Simulation summary

At the HSE level, an O vacancy with added H near the interface of monoclinic HfO₂(001) on amorphous SiO₂ (at a depth of 0.6 Å in amorphous SiO₂ from interface 1) (remark: one site in one model; its rebonding leaves an atom further out short of a bond; not checked against measurements) shows a hydrogen binding energy (positive when bound, relative to the free atom) for a charge-conserving reaction at q = -1 of 2.91 eV and a binding energy (positive if bound) relative to a free H atom (Fermi level at the CBM of monoclinic HfO2) of 2.91 eV.
At the r²SCAN level, an O vacancy with added H near the interface of SiO2 on Si0.75Ge0.25(001) strained to Si (1.8 Å into the amorphous SiO2 from interface 1) (remark: one site in one model; its depth differs with its charge; not checked against measurements) shows a hydrogen binding energy (positive when bound, relative to the free atom) for a charge-conserving reaction at q = 0 of 1.75 eV, a H binding energy E_b (free-atom reference, positive if bound, E_F at Si₀.₇₅Ge₀.₂₅ midgap) of 1.75 eV and an E_bind(H) (isolated-atom reference, exothermic positive, E_F = E_CBM of Si₀.₇₅Ge₀.₂₅) of 1.78 eV.
At the HSE level, V_Si plus added H close to the interface between Si₃N₄ and Si(001) (3.8 Å deep in Si, measured from interface 1) (remark: one site in one model; the defect moves or rebonds away from this site; includes a wider rearrangement of the stack; the carrier is trapped on other atoms nearby; the passivant doesn't stay bonded at the defect; not checked against measurements) shows a binding energy E_b with respect to a free H atom (E_F at Si mid-gap, E_b > 0 if bound) of 2.57 eV.
According to HSE, an N vacancy with added H near the interface of Si₃N₄ on the polar faces of GaN (Si₃N₄/GaN interface 1, gallium-polar (0001) orientation of the GaN, 3.9 Å into the GaN) (remark: one site in one model; the passivant doesn't stay bonded at the defect; not checked against measurements) has a hydrogen binding energy (positive when bound, relative to the free atom) for a charge-conserving reaction at q = +2 of 3.32 eV, an E_bind(H) (relative to the isolated atom, ε_F at the VBM of GaN, positive if exothermic) of 2.81 eV and a H binding energy E_b (free-atom reference, positive if bound, E_F at GaN midgap) of 2.13 eV.